First-principles data

At the HSE06 ΔSCF on r²SCAN+rVV10 geometries level, an O atom (in Cl3H2HfO3Sn; bonded to Sn and Hf; accepting an H bond from O) of the adsorbed product of the step Sn-O-H* + HfCl4 → Sn-O-HfCl3* + HCl (earlier: SnCl4 binds at O-H and loses Cl as HCl, then H2O replaces the grafted group's Cl with OH, releasing HCl (three times)) on α-cristobalite SiO2(101) with 4.9 single silanols per nm² (coverage 0.61 per nm²) (remark: its lab check passed, but had no case like this; the product may have lower forms) shows an O 1s binding energy (referenced to the vacuum level of the adsorbate-free surface, calibrated to one measured line) of 536.75 eV and an O 1s relative binding energy (substrate line set to zero) of -1.20 eV.